DFT results

LDA predicts that orthorhombic TiRh6Au2 (Immm) (remark: doubtful: it includes the strain energy of another functional's geometry) has an energy of mixing from TiRh8 and TiAu8 in the I4/mmm structure of 40.26 meV/atom.